compound	symmetry	case	functional	remark	result
an N vacancy near the interface of Si3N4 on the polar faces of Al0.25Ga0.75N	-	5.8 Å into the Al0.25Ga0.75N from interface 2, the N face, (000-1), of Al0.25Ga0.75N against Si3N4, at a site bonded to 2 Al + 2 Ga	r2SCAN meta-GGA	one site in one model; one charge is only metastable; the same calculation in HSE06 missed its lab check	Fermi level position above the Al0.25Ga0.75N VBM where the stable charge state changes between +1 and 0 3.03 eV
amorphous InGaZnO4 of low density (4.75 g/cm³)	-	Zn atom (bonded to 3 O; to 4 O without the defect; 3.00 Å from the defect) at an O vacancy (charge +2; the missing O was bonded to 2 Ga and 1 Zn; nearest metals Ga at 2.5 Å, Ga at 2.9 Å, Zn at 3.0 Å, Ga at 3.6 Å and In at 3.8 Å)	LAK on r²SCAN geometries	such values missed their lab check; a learned potential made the glass	nuclear quadrupole coupling constant C_Q of ⁶⁷Zn 49.7 MHz
CrB-type yttrium monosilicide	Cmcm, #63	-	r2SCAN meta-GGA	not checked against measurements	ħ²ω_p² (Drude, E ∥ a) 4.18 eV²; squared Drude plasma frequency (ħω_p)² along b 8.03 eV²; square of the intraband plasma energy along the c axis 30.8 eV²
Y2Si2O7 in non-crystalline form	-	reaction Y-O + H2O → Y-OH + H-O of one molecule with one Y-O bond, at one 2.31 Å bond picked as typical, with the attacked Y bonded to 7 O, and the leaving O to 1 Si and 2 Y at angles of 87° and 127° to the bond, in the product	r²SCAN+rVV10	a learned potential made the glass; other bonds change too; the attacked bond doesn't fully break	distance between the attacked Y and the leaving O 2.52 angstrom; internuclear distance r between the attacked yttrium and the oxygen of the attacking molecule 2.32 angstrom; separation of the migrating hydrogen from the molecule-derived oxygen 2.32 angstrom; distance between the leaving-group oxygen and the transferring hydrogen 1.09 angstrom
pre-reaction complex of the gas-phase reaction MoCl5 + SiF(OSiH3)3 → MoCl4F + SiCl(OSiH3)3	-	doublet; second reactant: a molecular model of a fluoride; surface modeled: silica	ωB97X-D3(BJ)	-	r_Mo–Cl (bond cleaved in the reaction) 2.33 angstrom; Mo–Cl Mayer BO (bond cleaved in the reaction) 0.98; r_Si–F (bond cleaved in the reaction) 1.63 angstrom; Si–F Mayer BO (bond cleaved in the reaction) 0.91; r(Mo–F) for the bond made in the reaction 2.39 angstrom; Mo-F MBO (bond formed on reaction) 0.15
am-In2O3	-	O atom (bonded to 4 In; 3.57 Å from the defect) at an O vacancy holding two H (charge +2; as one H on metal and a hydroxyl; the missing O was bonded to 4 In; nearest metals In at 2.0 Å, In at 2.3 Å, In at 2.4 Å, In at 3.0 Å and In at 3.7 Å)	r2SCAN meta-GGA	not checked against measurements; a learned potential made the glass; without the cell's charged background, about 0.2 eV higher per unit of positive charge; with the core hole its sign may differ	ΔEB(O 1s, initial state) with respect to the pristine-film O average 0.09 eV; initial-state O 1s core-level shift (CLS) from the same atom's binding energy in the pristine structure -0.12 eV
clean Si(001)-2x1	-	reaction SiH3Cl(g) → SiH3* + Cl* (dissociative adsorption; the two halves go to facing atoms of two dimer rows) at whichever two nearby dimer atoms give the lowest path (bare Si and bare Si), in-plane supercell area 2.36 nm²	HSE06-D3(BJ)//r²SCAN+rVV10	not checked against measurements	E_ads of the unreacted molecule (negative = bound) -0.62 eV; reaction energy at the most stable site found, from separated reactants to product -2.43 eV
amorphous SiO2 with 4.1 OH per 100 Å² of surface	-	reaction Mo(cht)(CO)3 → Mo(cht)(CO)2* + CO (Mo(cht)(CO)3 = tricarbonyl(cycloheptatriene)molybdenum) at a full inhibitor layer of bis(dimethylamino)dimethylsilane (bound by SiMe2(NMe2)2 + H* → SiC4H12N* + C2H7N; 2.1 per nm²), in-plane cell area 1.45 nm²	rev-vdW-DF2//r²SCAN+rVV10	not checked against measurements; one patch of a glass that a learned potential made; other bonds change too; the slab has a lower form	adsorbed-product state energy with respect to the isolated reactants 1.16 eV; overall energy change of reaction from isolated reactants to isolated products 1.29 eV
In-Zn-O in the amorphous phase (In:Zn at. ratio 2:1)	-	In atom (bonded to 5 O; to 6 O without the defect; 3.90 Å from the defect) at interstitial H (charge -1; as H on metal; nearest metals In at 1.8 Å, In at 1.9 Å, Zn at 2.9 Å, In at 3.0 Å and Zn at 3.4 Å)	LAK on r²SCAN geometries	such values missed their lab check, which had only other elements; a learned potential made the glass; usually not the lowest form at this charge	¹¹⁵In quadrupole coupling C_Q (eQV_zz/h) 300 MHz
clean Cu(111) surface	-	reaction Hf(NMe2)4 → C8H23HfN4* + H* (by C-H scission; Hf(NMe2)4 = tetrakis(dimethylamido)hafnium) at a full inhibitor layer of 1,3-dimethylimidazol-2-ylidene (bound by IMe → C5H7N2* + ½ H2; 3.4 per nm²), less one molecule per cell,, 1.48 nm² surface unit cell, gas-phase pressure of 10 Pa	transition-state theory on rev-vdW-DF2//r²SCAN+rVV10	not checked against measurements; a product has no bond to the surface, and might desorb; assumes that the H is carried off; from a constrained structure, not a true saddle; its electronic state is in doubt; the inhibitors move aside, over an unknown barrier; with estimated vibrations	log10 of net reaction events per site per second at 150 °C, disregarding competing reactions -15.9; log10 of net reaction events per site per second at 250 °C, disregarding competing reactions -13.9; log10 of net reaction events per site per second at 350 °C, disregarding competing reactions -12.5
padmaite (PdBiSe)	-	relaxed using the r2SCAN functional	DFT (PBEsol)	-	ρ₀λ product (constant mean free path approximation) 25.1 ×10⁻¹⁶ Ω m²
gaseous Mo(NtBu)(NH2)2	-	name: diamido(tert-butylimido)molybdenum	PBE0-D3(BJ)//ωB97X-D3(BJ)	a ground state's spin is unsure	singlet–triplet splitting ΔEST (triplet minus singlet, no ZPE) -0.17 eV
EI fragmentation BeS + e⁻ → S⁺ + Be + 2e⁻ in the gas phase	-	-	PBE0-D3(BJ)//ωB97X-D3(BJ)	not checked against measurements	minimum energy thermochemically required for the reaction at 0 K 13.79 eV
polar orthorhombic (Pca21) HfO2 with Mg on 3.12% of the cation sites and compensating vacancies on 1.56% of the O sites	-	fully relaxed, one Hf31MgO63 special quasirandom structure (SQS), single-domain, x_1 along the long axis and x_3 along P, with P referenced to fluorite	HSE06 hybrid DFT	not checked against measurements	piezoelectric modulus e33 -1.18 C m⁻²; piezoelectric modulus e31 -1.76 C m⁻²; piezoelectric modulus e32 -1.38 C m⁻²; piezoelectric modulus e15 -0.31 C m⁻²; piezoelectric modulus e24 0.51 C m⁻²
In-Ga-Zn oxide (amorphous, 1:4:1 metal atomic ratio)	-	Ga atom (bonded to 4 O; 3.52 Å from the defect) at an O vacancy (charge +2; the missing O was bonded to 3 Ga; nearest metals Ga at 2.0 Å, Ga at 2.1 Å, Ga at 2.2 Å, Ga at 2.9 Å and Ga at 3.5 Å)	r2SCAN meta-GGA	not checked against measurements; a learned potential made the glass; includes a lasting rearrangement of the glass; without the cell's charged background, about 0.2 eV higher per unit of positive charge; with the core hole its sign may differ	ΔEB(Ga 1s, initial state) with respect to the pristine-film Ga average 0.76 eV; initial-state Ga 1s core-level shift (CLS) from the same atom's binding energy in the pristine structure 0.24 eV
the Σ31 (7-32)[11-2] symmetric tilt grain boundary in bcc Nb	-	-	r2SCAN meta-GGA	-	shortest Nb–Nb interatomic distance 2.51 angstrom